Computed values

Formula & Space group & Case & experimental value & Method & Result \\
\hline
PbSnPSb & R3m & - & - & PET-MAD-S 1.6+D3(BJ) (machine-learned potential) & lowest Γ-point phonon frequency excluding acoustic modes (imaginary reported as negative) 29.86 cm⁻¹ \\
thortveitite (Sc2Si2O7) & C2/m & +2% biaxial strain in the (001) plane, other dimensions held & - & PBEsol & calculated bandgap 4.01 eV \\
Co1 Fe1 & Cmmm, No. 65 & uniaxially strained by -1% along [001] & unstrained Co1 Fe1 (Pm-3m): saturation moment per atom = 2.4 μB (nearly complete atomic order) & SCAN & total magnetic moment per atom 2.32 μ_B/atom \\
wurtzite MgO & P63mc & on the lattice of ZnO & - & PBE & lowest Γ-point phonon frequency excluding acoustic modes (imaginary reported as negative) 187.0 cm⁻¹ \\